Simulation summary

## gas-phase dissociative ionization e⁻ + MgCl(NHtBu) → MgCl⁺ + NHtBu + 2 e⁻
ωB97M-V//ωB97X-D3(BJ) results
remark: not checked against measurements
thermodynamic threshold energy at 0 K: 10.97 eV

## proton dissociation step [Ru(NH₃)₄(H₂O)₂]^3+ <=> [Ru(NH₃)₄(OH)(H₂O)]^2+ + H^+ in water
LC-ωPBE-D3(BJ)/SMD//B3LYP-D4 with no outer waters and a literature proton hydration energy results
remark: the same calculation in ωB97M-V/SMD missed its lab check; the method's mean absolute error on like measurements is 4.1 log units
−log Ka at 25 °C: 1.8

## polar orthorhombic (Pca21) ZrO2 with Ga on 6.25% of the cation sites and compensating vacancies on 1.56% of the O sites, (001) film at 0% biaxial strain, one quasi-random Zr30Ga2O63 cell, single domain, axis 1 the long one and 3 along the polarization as counted from fluorite
r2SCAN+rVV10 results
remark: not checked against measurements
elastic stiffness constant C44: 71 GPa
elastic stiffness constant C55: 60 GPa
elastic stiffness constant C66: 98 GPa

## gadolinium-doped wurtzite GaN (16.7% of cation sites), (0001) film at +2% biaxial strain, one quasi-random Ga40Gd8N48 cell
r2SCAN results
remark: not checked against measurements
a-axis length: 3.364 angstrom
lattice constant c: 5.200 angstrom

## SiF₂(CH₃)₂* on W(110)
rev-vdW-DF2 results
remark: this method missed its lab check
chemisorption or physisorption energy (negative if bound): -0.44 eV
formation energy referenced to gas-phase CH₄, SiH₄, HF and H₂: -2.76 eV

## electron-impact cracking of TaCl₅(PH₃) gas to TaCl₄(PH₃)⁺ + Cl + 2e⁻
B2GP-PLYP-D3(BJ)//ωB97X-D3(BJ) results
remark: not checked against measurements
thermodynamic threshold energy at 0 K: 10.45 eV

## O vacancy with added NH near the a-SiO₂/a-InGaZnO₄ interface, 1.3 Å into the amorphous InGaZnO4 from interface 1
r2SCAN results
remark: one site in one model; the glass itself may hold the carrier; the passivant doesn't stay bonded at the defect; includes a wider rearrangement of the stack; the same calculation in HSE06 missed its lab check
E(+3/0) − EV, with EV of amorphous InGaZnO₄: 0.26 eV

## gas-phase dissociative electron attachment e⁻ + Mg(OH)(OMe) → Mg(OMe) + OH⁻
CCSD(T)//ωB97X-D3(BJ) results
remark: not checked against measurements
thermodynamic threshold energy at 0 K: 2.94 eV